First-principles data

compound	space group	case	theory	atomic volume [Å3/atom]
tetragonal Pb2HfTiO6	I4mm	at 5 GPa	MACE-MPA-0 (machine-learned potential)	13.2